DFT results

VASP (PBEsol, Makov-Payne) predicts that a fourfold-coordinated vacancy adjacent to one Al dopant in polar HfO2 at Δμ(O) = −3 eV has a relaxation energy E_rel of the first electron of 1.13 eV, an optical trap energy of the first electron of 2.59 eV and a U (correlation energy) of 0.148 eV.
r2SCAN+rVV10 predicts that BaCN2 [Pa-3] has a calculated band gap of 4.27 eV.
r²SCAN predicts that rhombohedral Zn3TeO6 [R-3, rhombohedral] has a net magnetic moment μ of 0.00 μB/atom.
r²SCAN gives monoclinic BiCd2O2(PO4) [Cc, monoclinic] a ΔEf of -1.80 eV/atom.
rev-vdW-DF2 gives tetragonal K2CdI2F2 [I4/mmm, tetragonal] a net magnetic moment μ of 0.00 μB/atom.
r²SCAN predicts that trigonal NaLiScO2F [P3m1, trigonal] has a mean atomic volume of 10.7 Å³/atom.
VASP (PBEsol with hybrid band edges) predicts that SnO, doped with 10^18.72 cm⁻³ Tl, grown at 400 °C with anion share 1 has a decimal logarithm of the hole number density per cubic centimetre of 18.61, a log₁₀ of the concentration of compensating charges in cm⁻³ of 12.68 and a supersaturation Δμ of -0.0276 eV.
r2SCAN+rVV10 predicts that half-Heusler ZrRuSb has a density of 8.36 g cm⁻³, an atomization energy per atom of 5.81 eV/atom and a Fermi-level density of states of 1.31 per eV per atom.
r²SCAN gives tetragonal CsBrF [I4/mmm, tetragonal] an electronic contribution to the dielectric constant from r2SCAN of 2.76.
r2SCAN+rVV10 gives CdCl2-type CdBr2 a mean atomic volume of 28.8 Å³/atom.
HSE gives orthorhombic Cs3LuAs2 [Immm, orthorhombic] a calculated band gap of 0.66 eV.
HSE gives TlHCO2 [Pnna] a calculated band gap of 4.41 eV.
r2SCAN+rVV10 predicts that the hexagonal LaHSe(10-12) surface [P63/mmc, hexagonal] has a surface energy per unit area of 1.07 J m⁻².
r2SCAN+rVV10 gives the cubic BaPtGe(110) surface [P213, cubic] a vacuum work function of 2.32 eV.
When SnF2 (monoclinic, C2/c) is measured, the bulk modulus is 17.19 GPa (single crystal, 293 K, adiabatic, Hill average of single-crystal constants, ultrasonic pulse). r²SCAN gives SnF2 [Fm-3m] an incompressibility of 79 GPa.
HSE06 with charge correction, with the valence edge from PBE+U shifted to HSE06 predicts that the Li–O complex in 4-nm-thick Ga24In12N36 has an Et − Ev of 0.6968 eV.
PBE+U predicts that Pd(100)|NiO|NiO|NiO at −1% strain has a Φ of 4.16 eV, a ΔE_ordering of 100 meV, a film stress × thickness of -31.8 N/m and an interfacial work of separation of 0.824 J m⁻².
Our DFT code (PBEsol) predicts that Si: silicon with 1 Pt and 1 H added, structure 35ec79 has an energy relative to the initial configuration of -0.04 eV.
GGA-PBEsol predicts that a layer of sphalerite-structure SiC 10 micrometres thick containing 7 × 10¹⁵ dopants per cubic centimetre has a formation energy relative to the binaries of 0.0 meV per atom.
HSE gives rhombohedral K3Cu3As2 [R-3m, rhombohedral] a calculated band gap of 2.06 eV.
r2SCAN+rVV10 gives the orthorhombic GaGe14VO32(110) surface [Cmmm, orthorhombic] an IE (semilocal DFT) of 8.43 eV and an electron affinity χ from a semilocal functional of 7.15 eV.
r²SCAN predicts that the hexagonal BaCu2(10-11) surface [P6/mmm, hexagonal] has a vacuum work function of 2.60 eV.
HSE gives K2Be3S4 [P-4m2] a calculated minimum direct band gap of 3.35 eV.
RPBE predicts that the Pd(111) surface under −2% strain at 200 °C has a d-band center εd of -1.80 eV and a lowest swap energy with the first subsurface layer of 0.00 eV.
GGA-PBE gives the tetragonal LaAl3Ge(102) surface [P4/mmm, tetragonal] a surface energy per unit area of 0.76 J m⁻².
r²SCAN predicts that rhombohedral ScRh4In4 [R-3m, rhombohedral] has a net magnetic moment μ of 0.00 μB/atom.
r²SCAN gives tetragonal NdNiRuSb2 [P4/nmm, tetragonal] (remark: 4f moments left out) a net magnetic moment μ of 0.00 μB/atom.
r²SCAN predicts that cubic Ca3SnSe4 [I4132, cubic] has a ΔEf of -1.82 eV/atom.
r2SCAN+rVV10 gives orthorhombic GaOBr [Pca21, orthorhombic] a mean atomic volume of 21.1 Å³/atom.
r2SCAN+rVV10 predicts that orthorhombic Ba2MgBi2 [Ibam, orthorhombic] has a net magnetic moment μ of 0.00 μB/atom.
r2SCAN+rVV10 predicts that the rhombohedral Na2ZrBr6(0001) surface [R-3, rhombohedral] (against: CdTe) has an IE (semilocal DFT) of 7.46 eV and an electron affinity χ from a semilocal functional of 4.36 eV.
Our DFT code (rVV10) gives chabazite-type SiO2 with 1 bridging CF2 groups a stiffness under uniform strain of 40.9 GPa, a static dielectric constant of 2.99 and a −ΔE_ads(H2O) of 45.7 kJ mol⁻¹.